Calculated properties

According to DFT-r2SCAN, Ba3Zn9Ga2 (Immm) has a ⟨q_Bader⟩(Ba) of 1.20 e, a ⟨q_Bader⟩(Zn) of -0.36 e and a ⟨q_Bader⟩(Ga) of -0.20 e.
According to DFT-r2SCAN, LaCo6Zn6 (Immm) has a ⟨q_Bader⟩(La) of 1.44 e, a ⟨q_Bader⟩(Co) of -0.23 e and a ⟨q_Bader⟩(Zn) of -0.01 e.
According to r2SCAN+rVV10, Rb2GdYSe4 (P-3m1) has a ⟨q_Bader⟩(Rb) of 0.79 e, a ⟨q_Bader⟩(Gd) of 1.87 e, a ⟨q_Bader⟩(Y) of 1.98 e and a ⟨q_Bader⟩(Se) of -1.36 e.
According to DFT-r2SCAN, DyPtGa (Pnma) has a ⟨q_Bader⟩(Dy) of 1.65 e, a ⟨q_Bader⟩(Pt) of -1.75 e and a ⟨q_Bader⟩(Ga) of 0.10 e.
At the r2SCAN+U level, Sr2Y4Cu2Fe2O13 (C2/c) shows a ⟨q_Bader⟩(Sr) of 1.62 e, a ⟨q_Bader⟩(Y) of 2.22 e, a ⟨q_Bader⟩(Cu) of 1.12 e, a ⟨q_Bader⟩(Fe) of 1.78 e and a ⟨q_Bader⟩(O) of -1.38 e.
According to r2SCAN+rVV10, Sr3O(OH)4 (P-3m1) has a ⟨q_Bader⟩(Sr) of 1.61 e, a ⟨q_Bader⟩(O) of -1.40 e and a ⟨q_Bader⟩(H) of 0.54 e.
According to r2SCAN+rVV10, C10H10BCl3CuF4N2S2 (P-1) has a ⟨q_Bader⟩(Cl) of -0.60 e and a ⟨q_Bader⟩(F) of -0.86 e.
At the DFT-r2SCAN level, SrPt3In2 (P6/mmm) shows a ⟨q_Bader⟩(Sr) of 1.45 e, a ⟨q_Bader⟩(Pt) of -0.88 e and a ⟨q_Bader⟩(In) of 0.59 e.
According to DFT-r2SCAN, Zr6BSb2 (P-62m) has a ⟨q_Bader⟩(Zr) of 0.95 e, a ⟨q_Bader⟩(B) of -2.04 e and a ⟨q_Bader⟩(Sb) of -1.84 e.
According to DFT-r2SCAN, Zr4BiSbP2 (P-6m2) has a ⟨q_Bader⟩(Zr) of 1.57 e, a ⟨q_Bader⟩(Bi) of -1.16 e, a ⟨q_Bader⟩(Sb) of -1.27 e and a ⟨q_Bader⟩(P) of -1.93 e.
At the DFT-r2SCAN level, ScMg2SnC (P4/mmm) shows a ⟨q_Bader⟩(Sc) of 1.59 e, a ⟨q_Bader⟩(Mg) of 1.61 e, a ⟨q_Bader⟩(Sn) of -2.12 e and a ⟨q_Bader⟩(C) of -2.68 e.
At the DFT-r2SCAN level, FrBePO4 (Pnma) shows a ⟨q_Bader⟩(Fr) of 0.91 e, a ⟨q_Bader⟩(Be) of 1.78 e, a ⟨q_Bader⟩(P) of 3.91 e and a ⟨q_Bader⟩(O) of -1.65 e.
At the DFT-r2SCAN level, Ca5VN5 (Pbcm) shows a ⟨q_Bader⟩(Ca) of 1.43 e, a ⟨q_Bader⟩(V) of 1.87 e and a ⟨q_Bader⟩(N) of -1.81 e.
At the DFT-r2SCAN level, La2Pd5Cu5 (Pmmm) shows a ⟨q_Bader⟩(La) of 1.63 e, a ⟨q_Bader⟩(Pd) of -0.58 e and a ⟨q_Bader⟩(Cu) of -0.08 e.
According to DFT-r2SCAN, Pb4P6N12S (I-43m) has a ⟨q_Bader⟩(Pb) of 1.28 e, a ⟨q_Bader⟩(P) of 3.67 e, a ⟨q_Bader⟩(N) of -2.17 e and a ⟨q_Bader⟩(S) of -1.08 e.
According to DFT-r2SCAN, Ba2MgReO6 (barium magnesium rhenium oxide) (Fm-3m) has a ⟨q_Bader⟩(Ba) of 1.59 e, a ⟨q_Bader⟩(Mg) of 1.77 e, a ⟨q_Bader⟩(Re) of 2.79 e and a ⟨q_Bader⟩(O) of -1.29 e.